Calculated properties

1. gas-phase SiH₂(OH)₂ fragmentation yielding SiH₂(OH) and OH: PBE0-D3(BJ)//ωB97X-D3(BJ) (remark: not checked against measurements) bond dissociation energy D_0 5.36 eV
2. unimolecular decomposition of SnClBr₂(g) to SnClBr(g) and Br(g): CCSD(T)//ωB97X-D3(BJ) (remark: not checked against measurements) bond dissociation energy D_0 1.31 eV
3. gas-phase dissociation WCl5(NCMe) → WCl5 + MeCN, NCMe: acetonitrile: r²SCAN-D4//ωB97X-D3(BJ) (remark: not checked against measurements) bond dissociation energy D_0 0.86 eV
4. gas-phase AlCl(PH₃) fragmentation yielding AlCl and PH₃: CCSD(T)//ωB97X-D3(BJ) (remark: not checked against measurements) bond dissociation energy D_0 0.07 eV
5. gas-phase SiH(NH₂) fragmentation yielding SiH and NH₂: r²SCAN-D4//ωB97X-D3(BJ) (remark: not checked against measurements) bond dissociation energy D_0 4.35 eV
6. gas-phase dissociation Si(allyl)Me3 → Si(allyl)Me2 + CH3: PBE0-D3(BJ)//ωB97X-D3(BJ) (remark: not checked against measurements) bond dissociation energy D_0 3.63 eV
7. unimolecular decomposition of C₂H₅I(g) to CH₂ICH₂(g) and H(g), parent molecule: iodoethane: PBE0-D3(BJ)//ωB97X-D3(BJ) (remark: not checked against measurements) bond dissociation energy D_0 3.92 eV
8. gas-phase dissociation SiMe2(OMe) → SiMe2 + OCH3: CCSD(T)//ωB97X-D3(BJ) (remark: not checked against measurements) bond dissociation energy D_0 3.78 eV
9. gas-phase dissociation YCp2 → YCp + Cp: B2GP-PLYP-D3(BJ)//ωB97X-D3(BJ) (remark: not checked against measurements; a ground state's spin is unsure) bond dissociation energy D_0 4.26 eV
10. gas-phase dissociation Htfac → CH3C(O)CHC(CF2)OH + F, parent molecule: trifluoroacetylacetone (enol): PBE0-D3(BJ)//ωB97X-D3(BJ) (remark: not checked against measurements) bond dissociation energy D_0 4.69 eV
11. gas-phase dissociation ZnH(tBu) → ZnH + tBu: ωB97M-V//ωB97X-D3(BJ) (remark: not checked against measurements) bond dissociation energy D_0 2.52 eV
12. gas-phase dissociation BMe2(NH2) → BMe2 + NH2: ωB97M-V//ωB97X-D3(BJ) (remark: not checked against measurements) bond dissociation energy D_0 5.88 eV